## PbB2O3F2 (space group P3)
r2SCAN results
volume per atom: 10.7 A^3/atom